Computed values

## bare RuAl(110) surface, Ru atom (bonded to 7 C, and to 2 Al and 2 Ru of the surface) of intact adsorbed Ru(EtCp)2, coverage 1.00 per nm²
RPBE ΔSCF on r2SCAN+rVV10 geometries results
remark: its lab check passed, but had no case like this; partly dissociated, with a bond stretched by over 18%; its calibration, in a metal, may not carry over; at best metastable, as a reacted form is lower; less sure for a transition metal in a compound
core-level Ru 3d5/2 binding energy (from the Fermi level, calibrated to one measured line): 279.67 eV

## Ru(0001), with a full layer of H in fcc hollows, surface Ru atom (bonded to 2 H and 9 Ru; level with the adsorbate-free surface's top heavy atom) beside intact adsorbed Zr(NMe2)4, coverage 0.99 per nm²
r2SCAN ΔSCF on r2SCAN+rVV10 geometries results
remark: its lab check passed, but had no case like this; partly dissociated, with a bond stretched by over 18%; a bond of the surface opens
core-level Ru 3d5/2 binding energy (from the Fermi level, calibrated to one measured line): 279.70 eV
core-level Ru 3d5/2 binding-energy shift (relative to the substrate's own line): -0.30 eV
initial-state part of the Ru 3d5/2 shift (relative to the substrate's own line): -0.24 eV
final-state (screening) part of the Ru 3d5/2 shift (relative to the substrate's own line): -0.06 eV